First-principles data

When tetragonal CrMoSiO$_{6}$ [P4$_{2}$nm] is calculated with r2SCAN+U, the rms displacement of Cr along c at 298 K is 0.049 Å, the Cr RMS displacement ⊥ c at 298 K is 0.050 Å, the rms displacement of Mo along c at 298 K is 0.045 Å, the Mo RMS displacement ⊥ c at 298 K is 0.049 Å, the rms displacement of Si along c at 298 K is 0.051 Å and the Si RMS displacement ⊥ c at 298 K is 0.054 Å.
When Ba2Cd2As3 [C2/m] is calculated with r2SCAN+rVV10, the r.m.s. amplitude of vibration of barium parallel to the a axis at 298 K is 0.103 Å, the square root of the b-axis mean-square displacement of Ba at 298 K is 0.100 Å, the rms displacement of Ba along c at 298 K is 0.096 Å, the r.m.s. amplitude of vibration of cadmium parallel to the a axis at 298 K is 0.114 Å, the square root of the b-axis mean-square displacement of Cd at 298 K is 0.107 Å and the rms displacement of Cd along c at 298 K is 0.113 Å.
We ran DFT-r2SCAN on Cu2ZnSnSeS3 [P1] and found that its r.m.s. amplitude of vibration of sulfur parallel to the a axis at 298 K is 0.097 Å, its square root of the b-axis mean-square displacement of S at 298 K is 0.097 Å and its rms displacement of S along c at 298 K is 0.097 Å.
We ran DFT-r2SCAN on alpha-Ge$_{3}$N$_{4}$ and found that its rms displacement of Ge along c at 298 K is 0.054 Å, its Ge RMS displacement ⊥ c at 298 K is 0.055 Å, its rms displacement of N along c at 298 K is 0.070 Å and its N RMS displacement ⊥ c at 298 K is 0.072 Å.
We ran DFT-r2SCAN on KInP2O7 [P21/c] and found that its r.m.s. amplitude of vibration of phosphorus parallel to the a axis at 298 K is 0.086 Å, its square root of the b-axis mean-square displacement of P at 298 K is 0.083 Å, its rms displacement of P along c at 298 K is 0.087 Å, its r.m.s. amplitude of vibration of oxygen parallel to the a axis at 298 K is 0.117 Å, its square root of the b-axis mean-square displacement of O at 298 K is 0.124 Å and its rms displacement of O along c at 298 K is 0.128 Å.
We ran DFT-r2SCAN on monoclinic Ir$_{2}$O$_{2}$F$_{3}$ [C2/c] and found that its r.m.s. amplitude of vibration of fluorine parallel to the a axis at 298 K is 0.086 Å, its square root of the b-axis mean-square displacement of F at 298 K is 0.085 Å and its rms displacement of F along c at 298 K is 0.095 Å.
When trigonal K$_{3}$U$_{2}$ZrO$_{9}$ [P3m1] is calculated with r2SCAN+U, the rms displacement of O along c at 298 K is 0.107 Å and the O RMS displacement ⊥ c at 298 K is 0.108 Å.
When tetragonal CsPb$_{2}$Cl$_{5}$ is calculated with r2SCAN+rVV10, the rms displacement of Cs along c at 298 K is 0.140 Å, the Cs RMS displacement ⊥ c at 298 K is 0.157 Å, the rms displacement of Pb along c at 298 K is 0.170 Å, the Pb RMS displacement ⊥ c at 298 K is 0.136 Å, the rms displacement of Cl along c at 298 K is 0.155 Å and the Cl RMS displacement ⊥ c at 298 K is 0.143 Å.